Calculated properties

crystal & space group & functional & remark & result & experiment \\
\hline
Pd$_{3}$NiHg$_{2}$S$_{6}$ & P$\bar{3}$m1, #164 & r²SCAN+rVV10 & - & magnetic moment per atom 0.0 μB/atom & - \\
Lu$_{2}$Sr$_{3}$O$_{2}$F$_{8}$ & C2/m, #12 & r²SCAN & - & magnetic moment per atom 0.0 μB/atom & - \\
Sc$_{3}$Li$_{3}$As$_{4}$ & R$\bar{3}$m, #166 & r²SCAN & - & cell volume per atom 18 Å3/atom & - \\
SnHgAg$_{2}$S$_{4}$ & I$\bar{4}$2m, #121 & r²SCAN+rVV10 & - & theoretical band gap 0.3 eV & SnHgAg2S4 (orthorhombic): band gap = 1.45 eV (77 K) \\
Li2LuYF8 (lithium lutetium yttrium fluoride) & I-4, No. 82 & HSE06 & - & theoretical band gap 10.1 eV & - \\
BeSO$_{4}$ & F$\bar{4}$3m, #216 & r²SCAN & - & mass density 1.97 g/cc; E$_{hull}$ (compound itself excluded from the hull) 83 meV per atom; energy of cohesion 4.92 eV per atom & BeSO4 (I-4): density = 2.43 g/cm³ \\
AgAsF$_{6}$ & R$\bar{3}$, #148 & HSE06 & - & theoretical E$_{g}$^dir 4.49 eV & - \\
Sn$_{2}$RbF$_{5}$ & P2$_{1}$/m, #11 & r²SCAN+rVV10 & - & mass density 4.68 g/cc; E$_{hull}$ (compound itself excluded from the hull) 37 meV per atom; energy of cohesion 4.12 eV per atom & - \\
SiPN$_{3}$ & Pna2$_{1}$, #33 & HSE06 & - & theoretical band gap 5.8 eV & - \\
ordered Ba$_{0.5}$Sr$_{0.5}$RuO$_{3}$ & P4/mmm, #123 & r²SCAN & - & mass density 6.89 g/cc; E$_{hull}$ (compound itself excluded from the hull) 28 meV per atom; D(E$_{F}$) 0.24 per eV per atom & - \\
NiMnSrP$_{2}$ & P4/nmm, #129 & r²SCAN & - & theoretical band gap 0.0 eV & - \\
AlNb$_{2}$Hf & P4$_{2}$/mmc, #131 & r²SCAN & - & E$_{f}$ -0.2 eV per atom & - \\
RbFeF4 & Pbcm & r²SCAN+U & - & site magnetic moment (max.) 4.01 Bohr magnetons; magnetization 0.00 T; min(E$_{non}$-FM) − E$_{FM}$ -76 meV per magnetic atom & - \\
CaAgPO$_{4}$ & P3m1, #156 & r²SCAN+rVV10 & - & cell volume per atom 13 Å3/atom & - \\
Ta$_{2}$YLuO$_{8}$ & C2, #5 & PBE0 & - & magnetic moment per atom 0.0 μB/atom & - \\
PdRhBaAs$_{2}$ & I4/mmm, #139 & r²SCAN & the magnetic order is undecided & site magnetic moment (max.) 0.29 Bohr magnetons; magnetization 0.04 T; absolute spin polarisation at the Fermi level 14 %; min(E$_{non}$-FM) − E$_{FM}$ 0.1 meV per magnetic atom & - \\